Computed values

| formula | symmetry | system | method | remark | result | experiment |
|---|---|---|---|---|---|---|
| wurtzite AlN | P63mc | N on Al's site, charge -2, spin 1, about Cs symmetry, nucleus: Al with 4 N at 1.86 to 1.93 Å, 2.41 Å from the atom with the most spin, mean of 2 alike | hybrid DFT (HSE06) | the isotropic part lacks core polarization | principal ²⁷Al hyperfine coupling of smallest magnitude 22.8 MHz; principal ²⁷Al hyperfine coupling of second-largest magnitude 23.1 MHz; ²⁷Al principal hyperfine constant Aii (largest in magnitude) 29.7 MHz | - |
| monoclinic HfO2 | - | phosphorus at the hafnium position, charge +1, atom: O with 1 P at 1.56 Å and 2 Hf at 2.26 to 2.27 Å, 1.6 Å from the defect | HSE06 ΔSCF on r2SCAN geometries | such values missed their lab check | O 1s core-level shift relative to the same site in the perfect crystal 2.26 eV; O 1s core-level binding energy shift relative to the average over O sites in the perfect crystal 2.00 eV | - |
| single gas-phase pair of neutral Cl and Ru atoms | - | lowest electronic state found, relative to the separate atoms | scalar-relativistic CCSD(T) | not checked against measurements; less sure, as one determinant describes the pair poorly | E_int at R = 0.3 Å 5329.3 eV | - |
| near-interface O dangling bond back-bonded to three Hf for amorphous HfO2 on monolayer WS2 | - | 1.9 Å into the amorphous HfO2 from interface 1, Fermi level at the VBM of monolayer WS2, against H2 molecules | r2SCAN+rVV10 | one site in one model; not checked against measurements | defect formation energy with the hydrogen-passivated site as the starting structure, charge -1 1.89 eV | - |
| gas-phase reaction HfCp(NMe2)3 + H2O → Hf(NMe2)3(OH) + CpH | - | - | PBE0-D3(BJ) | not checked against measurements | ΔH_rxn at 298 K 19.8 kJ/mol; reaction entropy at 298 K and 1 bar 59 J/(mol K) | - |
| CH2CHCH adsorbed on Al-terminated RuAl(100) | - | - | rev-vdW-DF2 | - | net Bader charge of the adsorbate -1.62 e; work function change upon adsorption at one adsorbate per 1.07 nm² 0.27 eV; maximum harmonic vibrational wavenumber of the adsorbate 2992 cm^-1 | - |
| P at the Σ9 (221)[1-10] symmetric tilt boundary in body-centred cubic Mo | - | substituting for Mo, 3.36 solute atoms per nm² | LAK + Landauer transport | the same calculation in r2SCAN missed its lab check on pure metals' clean boundaries; may not be converged | change in specific resistance relative to the clean grain boundary 0.264 fΩ m²; RA 1.21 fΩ m²; average reflection probability R 58.1 %; conductance per area from the Landauer formula 0.4813 ×10¹⁵ S/m² | - |
| second transition state in the aqueous cleavage of the Si-N bond of Si(OH)3-NH2 (a cluster model of silicon nitride) by acid hydrolysis with H3O⁺ | - | 3 further explicit waters, etchant at 1 mol/L, associative path; at this point: H transfer | B3LYP-D4/C-PCM | - | Si–N distance to the leaving group 1.942 Å; magnitude of the imaginary wavenumber 437 cm^-1 | - |
| Hf-doped wurtzite Al0.75Sc0.25N with Hf on 6.25% of cation sites and charge-compensating vacancies on 2.08% of cation sites | - | stress-free, one quasi-random Al32Sc12Hf3N48 cell | hybrid DFT (HSE06) | - | √(C33^D/ρ) 8.31 km/s | - |
| SiF3CH3(a) → SiF2CH3(a) + F(a) on the Si-terminated (10-12) face of TaSi2 | - | - | harmonic transition-state theory on rev-vdW-DF2 | this method missed its lab check on barriers | log10 of the forward rate constant in s⁻¹ at 200 °C 2.9; log10 of the forward rate constant in s⁻¹ at 300 °C 4.4; log10 of the forward rate constant in s⁻¹ at 400 °C 5.5; log10 of the reverse rate coefficient in s⁻¹ per surface site at 300 °C, for unit coverages of the reacting species 5.2; log10 of the fraction of gas-phase collisions with the surface that lead to reaction at 300 °C -8.5 | - |
| W(110) (clean surface) | - | reaction Hf(MeCp)2Me(OMe) → C14H19HfO* + H* (by C-H scission; Hf(MeCp)2Me(OMe) = methoxo(methyl)bis(methylcyclopentadienyl)hafnium) at a full inhibitor layer of 3-hexyne (bound by hexyne → C6H9* + ½ H2; 3.4 per nm²), 1.48 nm² cell, gas at 10 Pa | transition-state theory on r2SCAN+rVV10 | not checked against measurements; a product has no bond to the surface, and might desorb; with estimated vibrations | log10 of the reverse rate constant in s⁻¹ at 250 °C 3.7 | - |
| amorphous In-Ga-Zn oxide (In:Ga:Zn = 4:2:3) | - | Zn atom (bonded to 4 O; to 5 O without the defect; 2.43 Å from the defect) at an O vacancy holding one H (charge +1; as H on metal; the missing O was bonded to 3 In and 1 Zn; nearest metals In at 2.1 Å, In at 2.3 Å, Zn at 2.4 Å, In at 2.7 Å and Zn at 3.1 Å) | DFT (r2SCAN) | such values missed their lab check; a learned potential made the glass | ⁶⁷Zn NMR quadrupolar coupling parameter C_Q 38.6 MHz; EFG asymmetry parameter η 0.77 | - |
| ZrSi2 | Cmcm | (131)-oriented surface, outer planes as cut: Si2/ZrSi/Si/Zr at depths of 0.0/0.2/2.1/2.2 Å, axes: 3.7 × 14.8 × 3.7 Å | r2SCAN+rVV10//rev-vdW-DF2 | not checked against measurements | vacuum work function 4.23 eV | ZrSi2 (Cmcm): work function 3.95 eV |
| 5-layer stack of WS2 in AbA BcB AbA BaB CbC stacking | - | sites lettered from the bottom, anions in capitals | r2SCAN+rVV10 | not checked against measurements | valence band maximum at the Γ point with respect to the top-surface vacuum level -5.254 eV; layer-projected weight of the valence band maximum (VBM) on layer 1 from the bottom 9 %; layer-projected weight of the valence band maximum (VBM) on layer 2 from the bottom 36 %; layer-projected weight of the valence band maximum (VBM) on layer 3 from the bottom 35 %; layer-projected weight of the valence band maximum (VBM) on layer 4 from the bottom 17 %; layer-projected weight of the valence band maximum (VBM) on layer 5 from the bottom 3 % | - |
| a-GaZnO (Ga:Zn = 1:5) | - | O atom (bonded to 3 Zn; to 4 Zn without the defect; 3.19 Å from the defect) at an O vacancy (charge +2; the missing O was bonded to 4 Zn; nearest metals Zn at 2.4 Å, Zn at 2.5 Å, Zn at 2.5 Å, Zn at 2.7 Å and Zn at 3.6 Å) | DFT (r2SCAN) | such values missed their lab check; a learned potential made the glass | NQCC C_Q for ¹⁷O 3.59 MHz; EFG asymmetry parameter η 0.85 | - |
| alpha-Al2O3 | R-3c | interstitial hydrogen complexed with interstitial oxygen, charge 0, spin 1/2, about C1 symmetry, nucleus: Al with 6 O at 1.80 to 2.24 Å, 1.8 Å from the atom with the most spin | hybrid DFT (HSE06) | this charge is never the stable one | ²⁷Al quadrupolar coupling constant 7.94 MHz; EFG asymmetry parameter η 0.80; atomic spin population (Voronoi partitioning) -0.006 electrons; s-projected spin magnetization within the atom's PAW sphere -0.002 electrons; Np↑ − Np↓ in the atom's PAW sphere -0.004 electrons; d-orbital spin population in the atom's PAW sphere -0.001 electrons | - |
| zinc-blende GaSb | F-43m | O migration by the interstitial mechanism, path: the lowest for long-range travel, charge 0 | DFT (PBEsol) | not checked against measurements | lowest principal component of the activation elastic dipole tensor, transition state minus the orientation average of the ground state (positive if the crystal expands) -1.6 eV; second-largest eigenvalue of the migration dipole tensor P_sad − ⟨Pgs⟩, ground state averaged over its orientations, positive sign for dilation 0.8 eV; largest principal value of the saddle-point elastic dipole tensor relative to the orientationally averaged ground-state dipole tensor (positive for lattice expansion) 1.8 eV | - |
| c-BN | - | carbon at the nitrogen position complexed with a nitrogen vacancy defect, charge +2, atom: B with 1 C at 1.48 Å and 2 N at 1.49 Å, 1.5 Å from the defect | PBEsol ΔSCF on r2SCAN geometries | such values missed their lab check, which had only other elements | change in boron 1s binding energy from its perfect-crystal value 0.15 eV | - |
| polar orthorhombic (space group No. 29) ZrO2 with Ge on 6.25% of cation sites, the dopants arranged to fill adjacent cation planes normal to c in turn | - | stress-free, Zr30Ge2O64 cell | r2SCAN+rVV10 | - | average Bader charge of Ge 2.50 e; average Bader charge of Zr 2.69 e; average Bader charge of O -1.34 e | - |
| zinc-blende ZnSe | F-43m | Cr on Zn's site | DD-RSH-CAM | less sure for a partly filled d or f shell; this method missed its lab check | transition level ε(+1/0) measured from the VBM 0.41 eV; transition level ε(+1/0) measured down from the CBM 2.67 eV; transition level ε(0/-1) measured from the VBM 2.78 eV; transition level ε(0/-1) measured down from the CBM 0.30 eV | ZnSe (F-43m): defect level above the valence band 0.44 eV (for Cr, single donor (0/+)), defect level above the valence band 0.46 eV (for Cr, donor (0/+), substitutional on cation site), defect level above the valence band 2.26 eV (for Cr, acceptor (-/0), substitutional on cation site), defect level above the valence band 2.24 eV (for Cr, single acceptor (0/-), optical value) |
| perovskite-phase SrHfO3 with La occupying 1 of the Sr sites and N occupying 1 of the O sites in 8 formula units | - | lowest arrangement found, stress-free, space group Pm, pseudocubic axes a ≤ b ≤ c | DFT (LDA) | not checked against measurements; includes local shifts around the defects | avg. Hf polar shift ∥ a 0.001 Å; polar displacement parallel to b averaged over hafnium sites 0.003 Å; average polar displacement of Hf along c 0.000 Å; polarization P from ionic displacements and formal charges 1.4 μC cm⁻² | - |
| Ga-doped wurtzite Al0.83Sc0.17N with Ga on 8.33% of cation sites | - | stress-free, one quasi-random Al36Sc8Ga4N48 cell | DFT (LDA) | the same calculation in r2SCAN+rVV10 missed its lab check | kt² 12.8 % | - |
| amorphous In-Ga-Zn oxide (In:Ga:Zn = 2:1:1) | - | O atom (bonded to 1 Ga and 2 Zn at 1.82 to 2.00 Å), defect-free, quenched sample 1 | r2SCAN with semicore states | such values missed their lab check; a learned potential made the glass | NQCC C_Q for ¹⁷O -4.71 MHz | - |
| gas-phase reaction e + AlH2(NCO) → NCO⁺ + AlH2 + 2e | - | - | r2SCAN-D4//ωB97X-D3(BJ) | not checked against measurements | 0 K thermochemical threshold energy 16.88 eV | - |